DFT results

PET-MAD-S 1.6 (machine-learned potential) gives 2H-SiC an E − E(R3m) of 10.47 meV atom⁻¹.